Compound	Space group	System	Theory	Remark	Result
amorphous SiO2 with 4.1 OH/nm²	-	reaction [C4H9O3P]H* + MoO2Cl2 → [C4H9O3P]MoO2Cl* + HCl at a full inhibitor layer of butylphosphonic acid (bound by BuPO3H2 + OH* → PC4H10O3* + H2O; 3.4 per nm²), less one molecule per cell,, lateral cell area: 1.45 nm²	rev-vdW-DF2//r2SCAN+rVV10	not checked against measurements; a chelated product may be lower; one patch of a glass that a learned potential made; the slab has a lower form	reaction energy with the products still adsorbed, referenced to the separated reactants -0.53 eV; overall reaction energy, separated reactants to separated products -0.07 eV
an isolated pair of neutral Be and Sr atoms	-	lowest electronic state found, spin-unrestricted	scalar-relativistic r2SCAN	-	⟨S²⟩ value at R = 0.8 Å 2.02; ⟨S²⟩ value at R = 0.9 Å 2.02; ⟨S²⟩ value at R = 1 Å 2.03; ⟨S²⟩ value at R = 1.1 Å 2.05; ⟨S²⟩ value at R = 1.2 Å 2.07; ⟨S²⟩ value at R = 1.3 Å 2.13
NiAsSe	P2_13	after r2SCAN structural relaxation	LAK + Boltzmann transport with a constant mean free path	not checked against measurements	transverse Lorentz-force magnetoresistance Δρ/ρ (mean over three axes, B × MFP = 100 T nm) 1.0 %; transverse Lorentz-force magnetoresistance Δρ/ρ (mean over three axes, B × MFP = 1000 T nm) 39 %; orbital magnetoresistance with field parallel to current (average of three axes, B times mean free path = 100 T nm) 0.61 %; orbital magnetoresistance with field parallel to current (average of three axes, B times mean free path = 1000 T nm) 24 %
aqueous cleavage of the Si-Cl bond of Si(OSiH3)(OH)2-Cl (a cluster model of SiO2 with leftover Cl) by water	-	extra explicit H2O: 3, medium: pure water, mechanism: direct with no adduct	LC-ωPBE-D3(BJ)/SMD//B3LYP-D4	this method missed its lab check	effective activation Gibbs energy at 25 °C (maximum rise above the lowest preceding minimum, reactants included) 44.2 kJ mol⁻¹; log10 of the Eyring rate constant per bond (s⁻¹) in pure water at 25 °C 5.1
the reaction TaHCp2* → TaH(Cp)* + (Cp)* on Si-terminated TaSi2(10-12)	-	-	optB88-vdW//rev-vdW-DF2	the same calculation in rev-vdW-DF2 missed its lab check; the barrier may be far too high, as the path may not begin at the reactant's lowest pose	E_TS − E_IS, with the adsorbed reactant as initial state 1.03 eV
aqueous cleavage of the Si-O bond of Si(OSiH3)F2-OSiH3 (a cluster model of SiO2) by water (helped by NH4⁺)	-	3 added explicit waters, c(etchant) = 1 mol/L, along the associative path	ωB97M-V/C-PCM//B3LYP-D4	this method missed its lab check	free energy ΔG of the fourth reaction intermediate referenced to infinitely separated reactants (adduct, 25 °C) 58.0 kJ mol⁻¹; ΔG‡ of TS4 (Si–O bond scission) measured from the separated reactants at 25 °C 58.9 kJ mol⁻¹; free energy of the product complex with respect to the isolated reactants at 25 °C 42.5 kJ mol⁻¹
beta-Si3N4	-	germanium–vacancy complex (Ge(Si)–v(N)), charge +1, on the N site with 3 Si at 1.73 to 1.74 Å, atom: Si with 3 N at 1.72 to 1.75 Å, 1.7 Å from the defect	HSE06 ΔSCF on r2SCAN geometries	such values missed their lab check; the frozen core may make Si's shifts 10 to 20% too large	Si 2p core-level shift (CLS) referenced to the ideal bulk crystal 0.29 eV
acetone adsorbed on bare RuAl(110)	-	coverage 1.00 × 10¹⁴ cm⁻², molecular state	rev-vdW-DF2	the same calculation in r2SCAN+rVV10 missed its lab check	electronic adsorption energy ΔE_ads, exothermic negative -1.36 eV
polar o-ZrO2 co-doped with cation-site Al (6.25%) and anion-site F (3.12%)	-	σ = 0, single SQS configuration, Zr30Al2O62F2	r2SCAN+rVV10	-	Z*(Al), mean 3.40 e; Z*(Zr), mean 5.32 e; Z*(O), mean -2.64 e; Z*(F), mean -1.53 e
hydroxylated wurtzite ZnO(0001), with 5.6 bridging OH per nm²	-	surface Zn atom (bonded to 3 O, and to S of the adsorbate; 1.3 Å below the adsorbate-free surface's top heavy atom; one of 2 alike) beside the adsorbed product of the step OH* + EtSH → SEt* + H2O, coverage 0.92 per nm²	r2SCAN+rVV10	the slab has an unscreened polarization field; the product may have lower forms	shortest Zn–O bond length 1.95 Å; maximum bond distance r_max(Zn–O) 2.01 Å; d(Zn–S_ads) 2.40 Å
clean Ru(0001) surface	-	reaction [C4H9S]* + AlCl3 → Cl* + [C4H9S]AlCl2 at a full inhibitor layer of butanethiol (bound by BuSH → C4H9S* + ½ H2; 5.7 per nm²), lateral cell area: 1.57 nm²	r2SCAN+rVV10	not checked against measurements; the separated products may be too high	overall reaction energy, separated reactants to separated products 1.23 eV
c-Si	-	substitutional indium (In(Si)), charge 0, spin 1/2, about Cs symmetry, nucleus: Si with 4 Si at 2.33 to 2.36 Å, 2.33 Å from the atom with the most spin	r2SCAN on HSE06 geometries	the cell is far too small for this state; the isotropic part lacks core polarization	isotropic ²⁹Si hyperfine parameter A_iso 1.06 MHz; ²⁹Si dipolar hyperfine coupling T (A∥ = a_iso + 2T) -2.01 MHz
aqueous-phase reaction between HBr and Ta(O)(OH)2(OTa(O)(OH)2) producing Ta(O)Br(OH)2 and Ta(O)(OH)3	-	1 M in pure H2O, no dissociation, no explicit solvent waters	r2SCAN-D4/SMD//B3LYP-D4	checked against only a few measurements	reaction Gibbs energy Δ_rG at 25 °C -10.9 kJ mol⁻¹
amorphous HfO2 with 6.7 OH groups/nm²	-	S atom (in CH3O3S; bonded to 3 O and C) of reacted MeSO3H (split into CH3O3S (on Hf) and H (on O)), θ = 0.84 nm⁻²	HSE06 ΔSCF on r2SCAN+rVV10 geometries	its lab check passed, but had no case like this; one small patch, and a learned potential made the glass; other products may be lower	sulfur 2p3/2 ionisation energy referred to the adsorbate-free surface's vacuum level after calibration against a single measured line 172.97 eV
La3Pd5Si (lanthanum palladium silicide)	Imma	r2SCAN-optimized geometry with lattice parameters a < c < b	DFT-PBEsol	-	mean Fermi velocity v_F 3.02 ×10⁵ m/s
otherwise H-covered 4H-SiC(11-20)	-	reaction SiHCl3(g) → SiHCl2* + Cl* (dissociative adsorption; SiHCl2 goes to the C atom and Cl to the Si atom) at two bonded surface atoms (bare Si and bare C), 1.07 nm² slab cell	transition-state theory on r2SCAN+rVV10	this method missed its lab check on barriers	log10 r (r in s⁻¹ per free site), from the gas phase at 1 Torr and 1100 °C 2.2; log10 r (r in s⁻¹ per free site), from the gas phase at 1 Torr and 1350 °C 2.1; log10 r (r in s⁻¹ per free site), from the gas phase at 1 Torr and 1600 °C 2.1; log10 of the rate constant in s⁻¹ from the adsorbed state at 1100 °C 11.4; log10 of the rate constant in s⁻¹ from the adsorbed state at 1350 °C 11.4; log10 of the rate constant in s⁻¹ from the adsorbed state at 1600 °C 11.5